Simulation summary

Compound  Space group  System  Functional  Remark  Result
β-Ga2O3  C2/m, no. 12  zirconium replacing gallium adjacent to beryllium replacing gallium, charge +1, spin 1/2, on the Ga site with 4 O at a mean 1.84 Å and the Ga site with 6 O at a mean 2.00 Å, about C1 symmetry, nucleus: Zr with 6 O at 2.02 to 2.16 Å, part of the defect, 4.69 Å from the atom with the most spin  HSE  the isotropic part is numerically unsure by about 3 MHz; the isotropic part lacks core polarization  smallest-magnitude principal value of the ⁹¹Zr hyperfine tensor 0.01 MHz; A(⁹¹Zr) principal value (middle in magnitude) 0.03 MHz; zirconium-91 principal hyperfine coupling (largest in magnitude) -0.20 MHz
zinc-blende InAs  F-43m, no. 216  bismuth replacing arsenic, zero net charge  r²SCAN  -  Bi–In distance to the 4 nearest In neighbors 2.84 angstrom